Calculations on Zn7S5Se2 (C2/m) with DFT (r2SCAN) yield a calculated Eg of 0.00 eV.
With DFT (PBEsol), we obtain for Zr2Pt6B (Fm-3m) a cell volume per atom of 15.3 Å³ per atom.
With MACE-MPA-0 (machine-learned potential), we obtain for Ge3Si2C3 (Fmm2) a formation energy of 0.30 eV/atom.
Calculations on Ca2LaNbO6 (C2/m) (fixed Sr2LaNbO6 cell) with hybrid DFT (HSE06) yield a calculated direct band gap of 4.647 eV.